{"compound": "α-cristobalite SiO2(101) surface with 4.9 Cl atoms per nm²", "system": "reaction BuSH → SBu* + H* (by S-H scission, opening one of the surface's Si-O bonds; BuSH = butanethiol), 1.63 nm² cell, gas at 10 Pa", "method": "transition-state theory on r²SCAN+rVV10", "remark": "this method missed its lab check on sticking probabilities; a lower path may exist; with estimated vibrations", "log10 of the prefactor of the reaction from the adsorbed state in s⁻¹ (250 °C)": 11.5, "log10 of the rate constant of the reaction from the adsorbed state in s⁻¹ (250 °C)": -8.4}
{"compound": "clean ruthenium (0001) surface", "system": "reaction [C5H14NSi]* + HfCpCl3 → Cl* + [C5H14NSi]Hf(C5H5)Cl2* (HfCpCl3 = trichloro(cyclopentadienyl)hafnium) at a full inhibitor layer of (dimethylamino)trimethylsilane (bound by SiMe3(NMe2) → SiC5H14N* + ½ H2; 1.9 per nm²), 1.57 nm² cell, gas at 10 Pa", "method": "transition-state theory on r²SCAN+rVV10", "remark": "not checked against measurements; an unconfirmed saddle; with estimated vibrations", "log10 of the prefactor of the reaction from the adsorbed state in s⁻¹ (250 °C)": 12.5, "log10 of the rate constant of the reaction from the adsorbed state in s⁻¹ (250 °C)": 2.0}
{"compound": "clean tungsten (110) surface", "system": "reaction [C5H14NSi]* + Hf(OtBu)4 → OtBu* + [C5H14NSi]Hf(OtBu)3* (Hf(OtBu)4 = tetrakis(tert-butoxo)hafnium) at a full inhibitor layer of (dimethylamino)trimethylsilane (bound by SiMe3(NMe2) → SiC5H14N* + ½ H2; 2.0 per nm²), 1.48 nm² cell, gas at 10 Pa", "method": "transition-state theory on r²SCAN+rVV10", "remark": "not checked against measurements; from a constrained structure, not a true saddle; with estimated vibrations", "log10 of the prefactor of the reaction from the adsorbed state in s⁻¹ (250 °C)": 9.7, "log10 of the rate constant of the reaction from the adsorbed state in s⁻¹ (250 °C)": -17.4}